DFT results

- α-SnSe [Pnma]: r2SCAN+rVV10 mass density 6.04 g/cc, E_hull (compound itself excluded from the hull) -91 meV atom⁻¹, cohesive energy of the solid 3.56 eV/atom; vs experiment: density = 6.18 g/cm³ (theoretical (fully dense) density), cohesive energy = 619 kJ/mol (heats of formation)
- Na2Cu(C3H2O3N3)4·6H2O [P-1]: r2SCAN+rVV10 mass density 2.10 g/cc, E_hull (compound itself excluded from the hull) 37 meV atom⁻¹, cohesive energy of the solid 4.76 eV/atom
- Nb4Mo3Ru [Pmmm, no. 47]: r²SCAN mass density 9.59 g/cc, E_hull (compound itself excluded from the hull) 3 meV atom⁻¹, cohesive energy of the solid 6.33 eV/atom, DOS at the Fermi level 0.54 per eV per atom
- Ho2RhGe2 [C2/m, no. 12]: r²SCAN mass density 9.51 g/cc, E_hull (compound itself excluded from the hull) -5 meV atom⁻¹, DOS at the Fermi level 0.39 per eV per atom
- Nb4GaC3 [P63/mmc, no. 194]: r²SCAN mass density 7.69 g/cc, E_hull (compound itself excluded from the hull) -12 meV atom⁻¹, cohesive energy of the solid 7.09 eV/atom, DOS at the Fermi level 0.28 per eV per atom
- Hg7AuIn32Se24 [P1, no. 1]: r2SCAN+rVV10 mass density 6.61 g/cc, E_hull (compound itself excluded from the hull) 106 meV atom⁻¹, cohesive energy of the solid 2.88 eV/atom, DOS at the Fermi level 0.12 per eV per atom
- Hf5CrSb2 [I4/mcm, no. 140]: r²SCAN mass density 11.84 g/cc, E_hull (compound itself excluded from the hull) 16 meV atom⁻¹, cohesive energy of the solid 5.45 eV/atom, DOS at the Fermi level 0.60 per eV per atom
- Cs2Te3 [Immm, no. 71]: r2SCAN+rVV10 mass density 5.01 g/cc, E_hull (compound itself excluded from the hull) -17 meV atom⁻¹, cohesive energy of the solid 2.72 eV/atom
- Rb2Pt2Ge [R-3m, no. 166]: r2SCAN+rVV10 mass density 5.89 g/cc, E_hull (compound itself excluded from the hull) 66 meV atom⁻¹, cohesive energy of the solid 3.83 eV/atom, DOS at the Fermi level 0.48 per eV per atom
- Mn2FeZnN [P4/mmm, no. 123]: r²SCAN mass density 6.88 g/cc, E_hull (compound itself excluded from the hull) 44 meV atom⁻¹, cohesive energy of the solid 3.76 eV/atom, DOS at the Fermi level 0.21 per eV per atom
- K2Ca6Si4O15 [P2/c, no. 13]: r²SCAN mass density 3.17 g/cc, E_hull (compound itself excluded from the hull) -5 meV atom⁻¹, cohesive energy of the solid 5.95 eV/atom
- Mg4Hg11VS16 [Fmm2]: r2SCAN+rVV10 mass density 6.08 g/cc, E_hull (compound itself excluded from the hull) 96 meV atom⁻¹, cohesive energy of the solid 2.76 eV/atom